Crystal	Symmetry	Case	Functional	Remark	Formation energy E_f [eV]
Al2O6PbZr	R3, #146	neutral Zr_Pb defect, 70-atom cell, from the pure elements	HSE06 hybrid DFT	doubtful: it includes the strain energy of another functional's geometry	-1.23
AgAu4Cu2Sn5	P3m1, #156	neutral Ag_Sn defect (site 5 of 5), 36-atom cell, from the pure elements	DFT (PBEsol)	doubtful	0.70
BaGa2O4	Ama2, #40	neutral V_Ga defect, 42-atom cell, from the pure elements	HSE06 hybrid DFT	-	8.58
ordered Sn0.125Ge0.875Te	Pm, #6	neutral V_Te defect (site 3 of 6), 32-atom cell, from the pure elements	LAK	doubtful: it includes the strain energy of another functional's geometry	1.40
Ag6BaIn6	C2/m, #12	neutral Ba_In defect (site 1 of 3), 26-atom cell, from the pure elements	r2SCAN meta-GGA	-	0.66
BiSb2Te4	R-3m	neutral Sb-on-Te antisite (3-fold site), 28-atom cell, from the pure elements	r2SCAN meta-GGA	doubtful: it includes the strain energy of another functional's geometry	-0.11
Pt5RuTi2	Pbam, #55	neutral Ti_Pt defect (site 3 of 3), 32-atom cell, from the pure elements	DFT (PBEsol)	-	-0.28
Mo5Nb6Rh	C2/m, #12	neutral V_Mo defect (site 3 of 3), 24-atom cell, from the pure elements	PET-OMAD-S (machine-learned potential)	-	2.23
Cd3S2Te	P3m1	neutral S vacancy (site 1 of 2), 24-atom cell, from the pure elements	DFT (PBEsol)	-	2.69
Cd5ZnS4Te2	P3m1	neutral Cd vacancy (site 2 of 5), 36-atom cell, from the pure elements	r2SCAN+SOC	doubtful: it includes the strain energy of another functional's geometry	1.83
In3La3Pt2Rh	P31m, #157	neutral In_i defect, 27-atom cell, from the pure elements	r2SCAN+rVV10	doubtful: a label or description may not fit the structure that was computed	2.31
CLa5Se4	I4, #79	neutral La_i defect, 40-atom cell, from the pure elements	HSE06 hybrid DFT	doubtful: it includes the strain energy of another functional's geometry	3.16